{"compound": "polar orthorhombic (Pca21) ZrO2 with Se on 3.12% of the anion sites", "system": "stress-free, Zr32O62Se2 cell, uniform polarization reversal with oxygen crossing the cation planes, through Pbcm", "method": "r2SCAN+rVV10", "remark": "this method missed its lab check; real films switch at far lower fields", "intrinsic Ec from the steepest slope of the path (forward) [MV/cm]": 9.8, "theoretical intrinsic coercivity from the steepest slope of the polarization-reversal path, backward [MV/cm]": 9.8}
{"compound": "gallium nitride", "system": "complex formed by an iron dopant on a gallium site and an indium dopant on a gallium site, charge state +1, S = 2, approximately Cs symmetry", "method": "PBEsol on HSE06 geometries", "total iron spin population [electrons]": 3.23, "total gallium spin population [electrons]": 0.16, "total indium spin population [electrons]": 0.01, "total nitrogen spin population [electrons]": 0.60}
{"compound": "oxidative addition Co(CH₂CHCH₂)(CO)₂(g) + H₂O(g) → CoH(CH₂CHCH₂)(OH)(CO)₂(g)", "method": "ωB97M-V//ωB97X-D3(BJ)", "remark": "this method missed its lab check on transition metals' reaction enthalpies; a species has a lower, rearranged form; the path may end in a higher isomer of the product", "ΔH of reaction at 298 K [kJ/mol]": 65.1, "Gibbs free energy of reaction at 100 °C and 1 bar [kJ/mol]": 121.2, "Gibbs free energy of reaction at 200 °C and 1 bar [kJ/mol]": 136.2, "Gibbs free energy of reaction at 300 °C and 1 bar [kJ/mol]": 151.0, "Gibbs free energy of reaction at 400 °C and 1 bar [kJ/mol]": 165.6}
{"compound": "aqueous species Cr(C₃H₂O₄)₂(H₂O)₂⁻", "system": "octahedral, quartet, ligand bound by 4 carboxyl O; ligand, in any protonation state: malonate", "method": "ωB97M-V/SMD//B3LYP-D4 with no outer waters", "E(HOMO) [eV]": -10.000, "LUMO level (possibly a diffuse orbital) [eV]": 0.627, "implicit-solvent free energy of solvation [kJ/mol]": -373.7, "dipole moment in the center-of-mass frame [D]": 15.68}
{"compound": "HF₂⁻ attack on a Ti(OH)₃-OTi(OH)₃ cluster representing TiO₂ with Ti–O bond rupture in aqueous medium", "system": "1 further explicit water, [etchant] = 1 M, path with the metal binding the incoming group first", "method": "r2SCAN-D4/SMD//B3LYP-D4", "remark": "this method missed its lab check; includes the metal's uptake of water; the metal may hold too few waters; with so few waters the separated reactants lie too high, so the etchant seems too reactive; forms with a further bridge, which can be much lower, were left out", "product-complex free energy at 25 °C, referenced to the free reactants [kJ/mol]": -32.3}
{"compound": "atomic hydrogen on the silicon-terminated (112) face of tetragonal WSi₂ precovered with iodine at 6.4 atoms/nm²", "system": "surface cell area 1.24 nm²", "method": "rev-vdW-DF2", "remark": "the surface itself rearranges", "q_Bader(ads) [e]": -0.28, "work function change upon adsorption, ΔΦ [eV]": -0.01, "highest unscaled harmonic adsorbate frequency ω_max [cm-1]": 1783}
{"compound": "OH-terminated amorphous InGaZnO₄ (6.9 OH nm⁻²)", "system": "surface O atom (bonded to Zn and Ga, and to Ta of the adsorbate; 0.6 Å below the adsorbate-free surface's top heavy atom) beside the adsorbed product of the step O-Ta(NMe2)4* + H2O → O-Ta(NMe2)3(OH)* + HNMe2 (earlier: Ta(NMe2)5 binds at O-H and loses NMe2 as HNMe2), adsorbed at a surface density of 0.86 × 10¹⁴ per cm²", "method": "r2SCAN+rVV10", "remark": "one small patch, and a learned potential made the glass; the surface is metastable, as it has a lower form; the product may have lower forms", "O-Zn bond distance [Å]": 1.89, "O-Ga bond distance [Å]": 1.95, "bond length between surface O and adsorbate Ta [Å]": 2.00}
{"compound": "pristine (101) facet of anatase TiO₂", "system": "top Ti atom (originally bonded to 5 O) carrying 2 CH3COO (the surface has 2 H on its O atoms), 1.55 nm² surface cell", "method": "r2SCAN+rVV10", "remark": "a state may be metastable", "QTAIM charge of the Ti atom [e]": 2.35, "Q_Bader(ligands, total) [e]": -1.32, "outward relaxation of the Ti atom [Å]": 0.10, "d_min(Ti–surface) [Å]": 1.86, "residual coordination number of the Ti atom to the surface": 4}
{"compound": "amorphous ternary oxide containing indium and gallium in a mole ratio of 1 to 5", "system": "In atom (neighbours O at 2.11, 2.14, 2.14, 2.16, 2.17 and 2.35 Å; nearest metal Ga at 3.10 Å), defect-free, melt-quenched sample 4", "method": "r2SCAN ΔSCF", "remark": "not checked against measurements; a learned potential made the glass", "In 3d core-level shift (CLS) from the mean In binding energy in the pristine film [eV]": -0.51}
{"compound": "polar orthorhombic (Pca21) HfO₂ with Ho on 12.5% of the cation sites and compensating vacancies on 3.12% of the O sites", "system": "fully relaxed, single Hf₂₈Ho₄O₆₂ SQS", "method": "r2SCAN+rVV10", "remark": "not checked against measurements", "cell parameter a [Å]": 5.244, "lattice parameter b [Å]": 5.056, "c-axis lattice constant [Å]": 5.107}
{"compound": "gaseous As(SiH3)3", "system": "name: tris(silyl)arsine", "method": "G0W0@ωB97X-D3(BJ)//ωB97X-D3(BJ)", "binding energy of occupied level 7 counted down from the HOMO, degenerate levels counted once [eV]": 17.9}
{"compound": "aluminum nitride", "system": "complex formed by a silicon dopant on an aluminum site and a missing nitrogen atom, net spin moment: 1 μB for charge +3, 0 μB for charge +2, metastable defect configuration for charge +3", "method": "hybrid DFT (HSE06)", "remark": "one charge is never the lowest (negative U); the pair isn't bound at some charges", "ΔQ (+3/+2) [amu^½ Å]": 2.71, "largest shift in atomic position between the relaxed +3 and +2 charge states [Å]": 0.39}
{"compound": "4H-silicon carbide", "space_group": "P6₃mc", "system": "nickel dopant on a silicon site, 4H phase, Si h site, -2 charge state with 2 unpaired electrons, 1×10²⁰ defects per cm³, without scattering by free carriers, at 300 K in the relaxation time approximation", "method": "HSE06 (partly with r2SCAN force constants) + T-matrix and Boltzmann transport", "remark": "the same calculation in r2SCAN missed its lab check on dopants that give free carriers; the defect's scattering is probably a little low; leaves out scattering by the defect's spin or reorientation; from a small supercell, whose images affect the defect strongly", "vibrational frequency below which modes carry 50% of the phonon heat flux [THz]": 2.4, "MFP at the 50% point of the phonon thermal conductivity accumulation function [nm]": 1900}
{"compound": "alpha-alumina", "space_group": "R-3c", "system": "molybdenum dopant on an aluminum site, charge 0, spin 3/2, about C3 symmetry, nucleus: Al with 6 O at 1.85 to 2.00 Å, 3.53 Å from the atom with the most spin, mean of 3 alike", "method": "hybrid DFT (HSE06)", "²⁷Al quadrupolar coupling constant [MHz]": -4.26, "η": 0.51, "net unpaired spin inside the atomic Voronoi polyhedron [electrons]": 0.004, "local s-channel spin population (PAW-sphere projection) [electrons]": 0.002, "Np↑ − Np↓ in the atom's PAW sphere [electrons]": 0.002, "integrated d spin density inside the atomic PAW sphere [electrons]": 0.001}
{"compound": "reactant complex of the gas-phase reaction RuCp2 + Si(OH)(OSiH3)3 → RuCp(OH) + Si(OSiH3)3(cyclo[CHCHCHCHCH])", "system": "singlet; second reactant: a molecular model of a lone silanol; surface modeled: silica", "method": "r2SCAN-D4//ωB97X-D3(BJ)", "remark": "not checked against measurements", "enthalpy at 298 K with respect to the infinitely separated reactants [kJ/mol]": -41.7}
{"compound": "amorphous ternary oxide containing indium and zinc in a mole ratio of 1 to 1", "system": "90 O atoms, defect-free, melt-quenched sample 5", "method": "DFT (r2SCAN)", "remark": "not checked against measurements; a learned potential made the glass", "initial-state O 1s core-electron binding energy (CEBE) relative to the mean of all O atoms, averaged across the 5 with bonds to 2 In and 1 Zn [eV]": -0.26, "initial-state O 1s core-electron binding energy (CEBE) relative to the mean of all O atoms, averaged across the 27 with bonds to 2 In and 2 Zn [eV]": 0.08, "mean initial-state O 1s BE shift of the 4 atoms with 3 In nearest neighbors (vs. the overall O mean) [eV]": -0.10, "initial-state O 1s core-electron binding energy (CEBE) relative to the mean of all O atoms, averaged across the 20 with bonds to 3 In and 1 Zn [eV]": 0.06, "mean initial-state O 1s BE shift of the 10 atoms with 4 In nearest neighbors (vs. the overall O mean) [eV]": 0.05, "initial-state O 1s core-electron binding energy (CEBE) relative to the mean of all O atoms, averaged across the 6 with bonds to 1 In and 2 Zn [eV]": -0.22}
{"compound": "reaction AlH3(N(CH3)3)* → AlH3* + N(CH3)3* on Rh(111) precovered with 2.5 Me-amd per nm²", "system": "1.57 nm² cell, Me-amd: N,N'-dimethylacetamidinate", "method": "harmonic transition-state theory on optB88-vdW//rev-vdW-DF2", "remark": "the same calculation in rev-vdW-DF2 missed its lab check on clean surfaces' barriers; it may split as it lands; no saddle, and the path may rise further; may be too fast, as any rise to the separated fragments isn't counted", "200 °C forward rate constant, log10(k/s⁻¹)": 3.1, "300 °C forward rate constant, log10(k/s⁻¹)": 5.1, "400 °C forward rate constant, log10(k/s⁻¹)": 6.6}
{"compound": "AlAs:Be (F-43m, [Be] = 1.4×10²¹ cm⁻³, 6.25% of the Al sublattice)", "system": "neutral dopants on a regular lattice, r2SCAN cell of the dopant-free crystal, SOC off", "method": "TASK on r2SCAN geometries", "remark": "the same calculation in HSE06 missed its lab check", "calculated shift in band-gap energy when the undoped host is given as many holes, balanced by a uniform negative background charge [eV]": 0.056, "optical effective mass for the same hole doping modelled by a uniform neutralising background instead of dopants [m_e]": 0.579, "unscreened Drude plasma frequency of the pure host with equivalent jellium-compensated hole doping [eV]": 1.80}
{"compound": "monoclinic zirconia", "space_group": "P2₁/c", "system": "complex formed by a fluorine dopant on an oxygen site and a gallium dopant on a zirconium site, minimum-energy configuration at every charge state", "method": "DD-r2SCAN", "remark": "not checked against measurements", "(0/−2) transition level above the valence band [eV]": 5.61, "∂(ε(0/-2) − E_VBM)/∂P [meV/GPa]": 51, "rate of change with pressure of EC − ET for the (0/-2) level [meV/GPa]": -49}
{"compound": "aqueous cleavage of the Si-Sb bond of SiH2(OH)-SbH2 (a cluster model of antimony-doped silicon) by water (helped by H3PO4)", "system": "reactants plus 3 explicit H2O, etchant conc. 1 M, direct non-adduct route", "method": "LC-ωPBE-D3(BJ)/SMD//B3LYP-D4", "remark": "this method missed its lab check", "Gibbs free energy of association of the separated reactants into the reactant complex at 25 °C [kJ/mol]": 22.6, "ΔG_TS1 vs. isolated reactants (Si-O forms, Si-Sb breaks, H transfer, 25 °C) [kJ/mol]": 78.1, "ΔG(INT) relative to isolated reactants (bond cleaved, new group on central atom, T = 25 °C) [kJ/mol]": 60.1, "relative Gibbs energy of TS2 (hydrogen transfer, 25 °C, separated reactants as zero) [kJ/mol]": 66.3, "product-complex free energy at 25 °C, referenced to the free reactants [kJ/mol]": -48.7}
{"compound": "trinickel silicide", "space_group": "Pm-3m", "system": "interstitial sulfur (Sᵢ) diffusion, in 1 bar H₂S + 1 bar H₂, dilute limit assumed, compound phases excluded", "method": "RPBE + harmonic transition-state theory on rescaled r2SCAN geometries and vibrations", "remark": "not checked against measurements; the small cell strains the interstitial, raising its energy; the small cell strains the saddle, raising its energy; one hop wasn't confirmed by a DFT saddle, so a barrier may be higher", "log₁₀[Φ/(atoms m⁻¹ s⁻¹)] at 100 °C": -40.1, "log₁₀[Φ/(atoms m⁻¹ s⁻¹)] at 400 °C": -13.4, "log₁₀[Φ/(atoms m⁻¹ s⁻¹)] at 800 °C": -1.0}
{"compound": "inward H transport at the spin-polarized, ferromagnetic Co(0001) surface", "system": "weakest-bound of 5 H adatoms per supercell (10.5 atoms/nm²), from its preferred subsurface site in the top 2.15 Å to its preferred site 2.15 to 4.3 Å below the surface, others still adsorbed", "method": "r2SCAN+rVV10 on rescaled rev-vdW-DF2 geometries", "remark": "not checked against measurements", "overall activation barrier Ea (not ZPE-corrected) [eV]": 0.70}
{"compound": "unsupported 6-cation-layer ZrO₂ (-111) slab cleaved from the monoclinic P21/c phase", "system": "bare slab, 1 Ca_Zr + 1 V_O per 44 Å² cell, Ca in the 2nd cation layer", "method": "r2SCAN+rVV10", "remark": "not checked against measurements; includes a move of the O vacancy to the surface", "mean bond-vector displacement upon doping in cation plane 1 from the face nearest the dopants [Å]": 0.82, "mean bond-vector displacement upon doping in cation plane 2 from the face nearest the dopants [Å]": 0.38, "mean bond-vector displacement upon doping in cation plane 3 from the face nearest the dopants [Å]": 0.16, "mean bond-vector displacement upon doping in cation plane 4 from the face nearest the dopants [Å]": 0.09, "mean bond-vector displacement upon doping in cation plane 5 from the face nearest the dopants [Å]": 0.05, "mean bond-vector displacement upon doping in cation plane 6 from the face nearest the dopants [Å]": 0.04}
{"compound": "amorphous 2:1:3 indium-gallium-zinc oxide", "system": "O atom (neighbours Zn at 1.88 Å (which has 4 O), Zn at 1.91 Å (4 O), Zn at 1.93 Å (4 O); 2.98 Å from the defect) at an O vacancy (charge 0; the missing O was bonded to 2 In, 1 Ga and 1 Zn; nearest metals In at 2.3 Å, In at 2.4 Å, Zn at 2.5 Å, Ga at 3.0 Å and Zn at 3.2 Å)", "method": "LAK on r2SCAN geometries", "remark": "such values missed their lab check; a learned potential made the glass", "¹⁷O QCC (C_Q) [MHz]": 5.28, "quadrupole asymmetry parameter η": 0.27}
{"compound": "ordered InAs₀.₂₅P₀.₇₅", "space_group": "P-43m", "system": "iodine dopant on a phosphorus site, ordered phase of the alloy", "method": "r2SCAN+rVV10", "Q_Bader(I), q = +2 [e]": -0.47}
{"compound": "first transition state in the aqueous oxidation of the Si-Si bond of SiH(OH)-Si on an edge of a ten-atom cage cut from silicon and capped with H, as on a (100) face (a cluster model of silicon) by peracetic acid with HF", "system": "3 further explicit waters, etchant at 1 mol/L, its parts already together, multistep oxidation; at this point: Si-O forms and H transfer", "method": "ωB97M-V/SMD//B3LYP-D4", "Si-Si Wiberg bond order (bond to the leaving group)": 0.91, "IAO net charge q(Si) of the central atom [e]": 0.77, "net atomic charge of the leaving Si from IAO population analysis [e]": -0.01, "Wiberg bond index (WBI) for the incipient Si–O bond": 0.27}
{"compound": "niobium disilicide", "space_group": "P6₂22", "system": "interstitial hydrogen (Hᵢ) diffusion", "method": "RPBE on rescaled r2SCAN geometries", "remark": "not checked against measurements", "activation barrier for 3D migration neglecting zero-point vibrational energy [eV]": 0.49, "Em for 3D diffusion (incl. r2SCAN ZPE) [eV]": 0.46}
{"compound": "bare tetragonal SrTiO3(001), TiO2-ended", "system": "ordered monolayer of the phosphonic acid C18H39O3P (R-PO(OH)2 → RPO3H* + H*, R = octadecyl, H* on a surface anion), 3.3 molecules/nm², 1 per cell", "method": "r2SCAN+rVV10 on rev-vdW-DF2 geometries", "remark": "not checked against measurements", "average reaction energy per adsorbate (uncoated surface and gas as reference, negative = favourable) [eV]": -4.92}
{"compound": "α-cristobalite SiO₂(101) with a single-silanol surface concentration of 4.9 × 10¹⁴ cm⁻²", "system": "reaction O-BH2* + NH3 → O-BH(NH2)* + H2 (co-reactant's ligand exchange; following O-H* + BH3 → O-BH2* + H2; the grafted B is bonded to one O of the surface), 1.63 nm² supercell", "method": "HSE06-D3(BJ)//r2SCAN+rVV10", "position of the reacted slab's lowest empty electronic state relative to E_vac after release of any product gas [eV]": -1.11}
{"compound": "copper", "space_group": "Fm-3m", "system": "ordered substitutional alloy with Zr occupying 1/16 of the Cu sites, neutral Cu15Zr cell of symmetry Fmmm", "method": "DFT (r2SCAN)", "lattice constant a_avg expressed for the parent unit cell [Å]": 3.649}
{"compound": "elementary step SiH₃N(CH₃)₂* → SiH₂N(CH₃)₂* + H* on RuSi(110) (CsCl structure, Ru/Si termination) precovered with 12.3 F nm⁻²", "system": "surface cell area 0.97 nm²", "method": "harmonic transition-state theory on rev-vdW-DF2", "remark": "this method missed its lab check on clean surfaces' barriers; the surface itself rearranges; the layer rearranges into a lower form than its reference; an adsorbed state may be short-lived; it may split as it lands; the layer has a lower arrangement that the search missed; counts from the reactant's rearranged layer; may include a further rebuilding of the surface; may be too fast, as any rise to the separated fragments isn't counted", "200 °C forward rate constant, log10(k/s⁻¹)": 8.3, "300 °C forward rate constant, log10(k/s⁻¹)": 9.2, "400 °C forward rate constant, log10(k/s⁻¹)": 9.8}
{"compound": "cleavage of the Si-N bond in Si(OH)₃-NHSiH₃ (a Si3N4 model cluster) by aqueous F⁻", "system": "explicit solvation by 6 further H2O, 1 mol dm⁻³ etchant, by an associative mechanism", "method": "r2SCAN-D4/SMD//B3LYP-D4", "remark": "this method missed its lab check; the change with temperature is unreliable; ωB97M-V's Si-N barriers are far below those from measured etch rates", "log10 of the Eyring rate constant per bond (s⁻¹) at 80 °C and 1 M etchant": 6.0}